{"formula": "gallium(III) arsenide (GaAs)", "case": "complex of substitutional C on the As site and a Ga antisite on the As site, charge 0, spin 1/2, about Cs symmetry, nucleus: As with 4 Ga at 2.46 to 2.48 Å, 3.79 Å from the atom with the most spin, mean of 2 alike", "xc": "DD-PBE0 on HSE06 geometries", "remark": "probably depends on the cell's size; the isotropic part lacks core polarization", "isotropic part of the ⁷⁵As hyperfine interaction [MHz]": 18.3, "axial hyperfine interaction parameter b for ⁷⁵As (where A∥ = a + 2b) [MHz]": 10.4}
{"formula": "gallium(III) nitride (GaN)", "case": "complex of substitutional As on the N site and substitutional Mg on the Ga site, charge 0, spin 1/2, about C3v symmetry, nucleus: As with 3 Ga at 2.28 to 2.29 Å and 1 Mg at 2.52 Å, part of the defect and with the most spin", "xc": "HSE06", "remark": "the isotropic part lacks core polarization; in a test radical the isotropic part was over 25% off the all-electron value", "isotropic part of the ⁷⁵As hyperfine interaction [MHz]": 112, "axial hyperfine interaction parameter b for ⁷⁵As (where A∥ = a + 2b) [MHz]": 209}
{"formula": "4H-silicon carbide", "case": "complex of substitutional As on the Si site and substitutional Be on the Si site, 4H polytype, charge 0, spin 1/2, on the hexagonal site of Si and the quasi-cubic site of Si, about C1 symmetry, nucleus: As with 4 C at 1.89 to 1.94 Å, part of the defect, 4.51 Å from the atom with the most spin", "xc": "PBEsol on HSE06 geometries", "remark": "the isotropic part lacks core polarization; in a test radical the isotropic part was over 25% off the all-electron value", "isotropic part of the ⁷⁵As hyperfine interaction [MHz]": 0.40, "axial hyperfine interaction parameter b for ⁷⁵As (where A∥ = a + 2b) [MHz]": 1.22}